{"formula": "Cd₂Hg₂ZnSe₃S₂", "sg": "Cm", "case": "-1% biaxial strain parallel to (100)", "xc": "evGW0@r²SCAN", "theoretical E_g [eV]": 0.86}
{"formula": "TiAuZn2", "sg": "P4/mmm", "xc": "HSE06", "theoretical E_g [eV]": 0.00}